Calculated properties

Q: What does derived from AMSET without the carriers' screening of phonons (r2SCAN's bands fitted to HSE06's, with spin-orbit coupling), and from the phonons' Boltzmann equation (r2SCAN+rVV10) give for Pt2 Se2 Si1 Sn1 (R3) (temperature: 300)?
A: The peak figure of merit with holes at 900 K for the lattice scaled from 300 K is 0.95.

Q: What does derived from AMSET without the carriers' screening of phonons (r2SCAN's bands fitted to HSE06's, with spin-orbit coupling), and from the phonons' Boltzmann equation (r2SCAN+rVV10) give for YGeSbTe4 (Cm)?
A: The peak figure of merit with holes at 900 K for the lattice scaled from 300 K is 0.75.

Task: estimate the derived from AMSET without the carriers' screening of phonons (r2SCAN's bands fitted to HSE06's, with spin-orbit coupling), and from the phonons' Boltzmann equation (r2SCAN) result for Ge1 In2 S1 (I-42d) (temperature: 300).
Answer: peak figure of merit with holes at 900 K for the lattice scaled from 300 K 1.08

Task: estimate the derived from AMSET without the carriers' screening of phonons (r2SCAN's bands fitted to HSE06's, with spin-orbit coupling), and from the phonons' Boltzmann equation (r2SCAN) result for Cu1 Ga1 Hg1 Te4 Zn1 (I-4) (temperature: 300).
Answer: peak figure of merit with holes at 900 K for the lattice scaled from 300 K 1.26

Q: What does derived from AMSET without the carriers' screening of phonons (r2SCAN's bands fitted to HSE06's, with spin-orbit coupling), and from the phonons' Boltzmann equation (r2SCAN+rVV10) give for Bi3 S6 Sc1 (R-3)?
A: The peak figure of merit with holes at 900 K for the lattice scaled from 300 K is 0.55.

Task: estimate the derived from AMSET without the carriers' screening of phonons (r2SCAN's bands fitted to HSE06's, with spin-orbit coupling), and from the phonons' Boltzmann equation (r2SCAN+rVV10) result for Bi2 S2 Se1 (Pnma).
Answer: peak figure of merit with holes at 900 K for the lattice scaled from 300 K 0.65

Q: What does derived from AMSET without the carriers' screening of phonons (r2SCAN's bands fitted to HSE06's, with spin-orbit coupling), and from the phonons' Boltzmann equation (r2SCAN) give for S2 Te1 Zn3 (Cc)?
A: The peak figure of merit with holes at 900 K for the lattice scaled from 300 K is 0.17.